compound; functional; interface energy [J/m²]
ScSe on Si(111); DFT (r2SCAN); 0.43
α-FeSi₂/Si(001) interface, with interfacial Sb; DFT (r2SCAN); 1.21